DFT results

MACE-MPA-0 (machine-learned potential) predicts that AlNOZn [Pca2$_{1}$, no. 29] has a bulk modulus B of 155 GPa.
optPBE-vdW predicts that a neutral Ba-site vacancy (VBa) (site 3 of 4) in AlAu$_{3}$Ba$_{4}$ [Pmm2, no. 25] (32-atom supercell) has a density of states within about 0.4 eV of the Fermi energy of 0.773 states/eV per atom.
DFT-PBEsol gives YCo2BGe [I4mm] a density of states within about 0.2 eV of the Fermi energy of 0.470 states/eV per atom, a Hill-averaged shear modulus G$_{H}$ of 98.85 GPa, a VRH-averaged elastic modulus E of 241.6 GPa, a C$_{11}$ of 294.1 GPa, a C$_{12}$ of 112.9 GPa and a C$_{13}$ of 99.97 GPa.
HISS predicts that a (010)-oriented Ag$_{2}$Al surface [Cm, no. 8] (7.3-Å-thick slab) has a computed bandgap energy of 0.00 eV.
DFT-r2SCAN gives a Pt substitutional on Cu (PtCu) in CuNi$_{2}$Ru [Cm, no. 8] (on 1 of 9 sublattice sites) (remark: doubtful) a M$_{tot}$ per cell of 18.03 Bohr magnetons.
DFT-r2SCAN predicts that Ga$_{2}$HgSe$_{2}$Te$_{2}$ [P1, no. 1] has a Hill-averaged shear modulus G$_{H}$ of 18.70 GPa, a VRH-averaged elastic modulus E of 47.32 GPa, a Poisson's ratio from the Hill-averaged bulk and shear moduli of 0.266, a longitudinal sound speed in the polycrystalline material of 3.110 km/s, a polycrystalline transverse sound velocity of 1.757 km/s and a Debye temperature derived from elastic moduli of 188.3 K.
MACE-MPA-0 (machine-learned potential) predicts that Ag$_{2}$CuSe$_{4}$Sn [I-4, no. 82] has a volume of 26.4 Å³ per atom.
r2SCAN+SOC gives a (11-20)-oriented AlLaSi$_{2}$ surface [P-3m1, no. 164] (4.2-Å-thick slab) a work function of 3.80 eV.
DFT-PBEsol predicts that a neutral Si-site vacancy (VSi) (site 3 of 5) in GeSi$_{7}$Ti$_{6}$Zr$_{2}$ [Cm, no. 8] (32-atom supercell) has a density of states within about 0.4 eV of the Fermi energy of 0.531 states/eV per atom.
DFT-PBEsol gives a (11-20)-oriented LaSSeTl surface [R3m, no. 160] (4.3-Å-thick slab) an ionisation energy of 4.82 eV.
DFT-HSE06 predicts that Zn substituting for Zr in Ruddlesden-Popper Ba2ZrO4 [I4/mmm] (1 in 5) (remark: doubtful: it includes the strain energy of another functional's geometry) has a substitution energy of 10.70 eV.
r2SCAN+rVV10 predicts that the neutral O self-interstitial (O$_{i}$) in IrO$_{4}$Rb$_{4}$ [I4/m, no. 87] (36-atom supercell) (remark: not the ground state) has a M$_{tot}$ per cell of 12 Bohr magnetons and a largest local spin magnetic moment μ$_{spin}$ of 1.375 Bohr magnetons.
DFT (LDA) gives a neutral Ge vacancy (site 1 of 6) in Ge8S3Se5 [P1] (32-atom cell) a computed widest band gap in the vicinity of the Fermi level of 0.776 eV and a computed gap between the highest occupied and lowest unoccupied levels of 0.000 eV.
DFT-HSE06 gives a Si substitutional on As (SiAs) in As$_{2}$BaCa [P-6m2, no. 187] (on 1 of 16 sublattice sites) (remark: doubtful: the moment doesn't fit the electron count, so bands are partly filled on this k-mesh) a computed gap between the highest occupied and lowest unoccupied levels of 0.000 eV, a M$_{tot}$ per cell of 1.498 Bohr magnetons and a largest local spin magnetic moment μ$_{spin}$ of 0.197 Bohr magnetons.
PET-OMat-S (machine-learned potential) predicts that Mn substituting for Mg in MgZr6Al [P4/mmm] (1 in 4) has a substitution energy of 0.84 eV.
DFT-PBEsol predicts that Ba$_{2}$PdSe [R-3m, no. 166] (remark: doubtful) has an ε(0) of 18.9.